Within PBE+D3(BJ), LiHP2O6 [R32] is found to have an electron band mass of 0.39 m₀.

Nb3Sb [Pm-3n, cubic] (under biaxial strain of +1.6% in the (001) plane) was studied in PBE (remark: doubtful), where its density of states within about 0.2 eV of the Fermi energy equals 0.497 states/eV per atom.